Simulation summary

At the r²SCAN ΔSCF on HSE06 geometries level, a Si atom (bonded to 1 H at 1.48 Å, 1 O at 1.76 Å and 2 Si at 2.33 to 2.34 Å; bonded to the added H; 0.9 Å into the Si from the interface) at interstitial H (charge +1; 0.1 Å into the amorphous SiO2 from the interface) in a stack of SiO2/Si(110) (remark: atoms' shifts narrowly missed their lab check; one small model of the interface; atoms move off their sites; the frozen core made Si's shifts 12% too large in test molecules) shows a core-level Si 2p binding-energy shift (relative to the same atom without the defect) of 0.93 eV.

According to r²SCAN+rVV10, the reaction Ge-Se + CH3OH → Ge-OCH3 + H-Se of one molecule with one Ge-Se bond in GeSe (amorphous) (at one 2.42 Å bond picked as typical, with the attacked Ge bonded to 3 Se and 1 Ge, and the leaving Se to 2 Ge at an angle of 93° to the bond) (remark: a learned potential made the glass; other bonds change too) has a zero-point correction to the reaction energy (from the free gas and the empty glass) of -0.04 eV.

According to RPBE, a 6-atom silver cluster on oxygen-covered Mo(110) (1/2 monolayer, three-fold hollows, 2×1) (lowest form found, unreacted with the surface) (remark: the same calculation in r2SCAN+rVV10 missed its lab check; a larger cell may hold a lower, longer shape) has a binding energy per atom against isolated adatoms (positive if bound) of 0.06 eV, an energy to detach one atom as an isolated adatom of -0.12 eV, an energy per atom relative to the bulk metal of 0.46 eV, a binding energy per atom against free atoms (positive if bound) of 1.56 eV and an energy to split into adsorbed clusters of 3 and 3 atoms of -0.38 eV.

At the r2SCAN level, the V_Al–N complex in Ti2AlC (P6_3/mmc) (N next to 2 Al and 2 Ti) (remark: rough, from a coarse k-mesh) shows a relaxation volume of -2.9 Å³.

At the PBEsol ΔSCF on r²SCAN+rVV10 geometries level, a C atom (in CH3; bonded to 3 H, and to 2 Rh of the surface; one of 2 alike) of reacted SiMe3(NHSiMe3) (split into C4H13NSi2 (on Rh) and 2 × CH3 (on Rh)) on bare Rh(111) (coverage 1.01 per nm²) (remark: not checked against measurements; other products may be lower) shows a core-level C 1s binding-energy shift (relative to C bonded to 3 H and Si in gaseous SiMe3(NHSiMe3), after adding the adsorbate-free surface's work function) of -0.28 eV.

According to r²SCAN on r²SCAN+rVV10 geometries, a Mo atom (in Cl3Mo; bonded to 3 Cl, and to 2 Si and 2 Ti of the surface) of reacted MoCl5 (split into Cl3Mo (on Si and Ti) and 2 × Cl (on Ti)) on bare, unpassivated (001) surface of the C54 polymorph of TiSi2 (coverage 0.64 per nm²) (remark: the thin slab distorts; the surface is metastable, as it has a lower form; may be in another magnetic state; other products may be lower) has a Bader charge of Mo (ground state) of 0.83 e, a Bader charge of Mo (with the core hole, counting its charge) of 0.45 e, a local spin moment of Mo (ground state) of 0.59 μB, a local spin moment of Mo (with the core hole) of 1.28 μB and an adsorbate's gain of Bader electrons with the core hole (which overstates the charge transfer) of 1.26.

According to LAK on r²SCAN geometries, a Ga atom (bonded to 4 O; 3.51 Å from the defect) at an O vacancy with one H 2.8 Å away (charge -1; as H on metal; the missing O was bonded to 2 Ga and 1 Zn; the metals nearest to the vacant site are Ga at 1.5 Å, Ga at 1.5 Å, Zn at 2.6 Å, Ga at 3.5 Å and Zn at 3.5 Å) in gallium zinc oxide (amorphous, 2 Ga per 1 Zn) (remark: such values missed their lab check; a learned potential made the glass; metals trap two of the electrons) has a quadrupole coupling C_Q of ⁷¹Ga of 9.1 MHz.

According to HSE06, Cl on O's site next to Ge on Al's site in alpha-Al2O3 (R-3c) (in its lowest form at each charge) (remark: the supercell may bias an open shell's anisotropy; not checked against measurements) has a transition level above the valence band top at a hydrostatic volume change of -1.5% (-1/-2) of 7.671 eV, a transition level above the valence band top at a hydrostatic volume change of +1.5% (-1/-2) of 7.402 eV, a transition level above the valence band top at -2% biaxial strain in the (001) plane (-1/-2) of 7.647 eV, a transition level above the valence band top at +2% biaxial strain in the (001) plane (-1/-2) of 7.181 eV, a transition level above the valence band top at -1% strain under uniaxial stress along [100] in the most favourable orientation (-1/-2) of 7.544 eV and a transition level above the valence band top at +1% strain under uniaxial stress along [100] in the most favourable orientation (-1/-2) of 7.475 eV.

At the TASK on r²SCAN geometries level, C-doped GaP (F-43m, 6.25% of P sites substituted, 1.5×10²¹ cm⁻³) (periodic array of neutral dopants, at the undoped r2SCAN lattice, no spin-orbit coupling) (remark: not checked against measurements) shows a shift of the valence band edge on doping (aligned at the host's cores) of 0.083 eV, a spectral weight kept by the valence band edge of 98 %, a share of the valence band edge on C of 4.4 %, a shift of the conduction band edge on doping (aligned at the host's cores) of 0.091 eV, a spectral weight kept by the conduction band edge of 97 % and a share of the conduction band edge on C of 0.9 %.

At the r2SCAN level, an In atom (neighbours O at 2.04, 2.11, 2.23, 2.23 and 2.36 Å; H at 1.78 Å; nearest metal Ga at 3.09 Å; 1.78 Å from the defect) at interstitial H (charge -1; as H on metal; nearest metals In at 1.8 Å, In at 2.2 Å, Zn at 2.8 Å, In at 3.2 Å and Ga at 3.4 Å) in amorphous In-Ga-Zn-O (In:Ga:Zn = 3:2:1) (remark: not checked against measurements; a learned potential made the glass; usually not the lowest form at this charge; without the cell's charged background, about 0.2 eV higher per unit of positive charge; with the core hole its sign may differ) shows an initial-state In 1s binding-energy shift (relative to its element's mean in the defect-free film) of -0.66 eV and an initial-state In 1s binding-energy shift (relative to the same atom without the defect) of -0.48 eV.

According to HSE06-D3(BJ)//r²SCAN+rVV10, the reaction O-H* + AlCl3 → O-AlCl2* + HCl (first ligand exchange) on hydroxylated m-HfO2(-111) surface with 2.3 nm⁻² terminal OH, 2.3 nm⁻² bridging OH and 2.3 nm⁻² H2O (1.31 nm² cell) (remark: not checked against measurements; other bonds change too) has a reaction energy (from the separated reactants to the separated products) of -2.20 eV, a reaction energy (from the separated reactants to the adsorbed products, before desorption) of -2.87 eV and a desorption energy of the gaseous product of 0.67 eV.

According to PBEsol (partly with r²SCAN force constants) + T-matrix and Boltzmann transport, Re at the Mg position (Re_Mg) in magnesium monoxide (charge +2, 3 unpaired electrons, no free-carrier scattering, 1e20 defects/cm³) (remark: the same calculation in r2SCAN missed its lab check on dopants that give free carriers; the defect's scattering is probably a little low; leaves out scattering by the defect's spin or reorientation) has a lattice thermal conductivity at 300 K (with only the defect's force-constant change) of 47.7 W/(m K).